Calculations on BaCaMg (P4/nmm, no. 129) with r²SCAN+SOC yield a mean density of states in a window of roughly ±0.2 eV centred on E<sub>F</sub> of 1.068 states/eV per atom.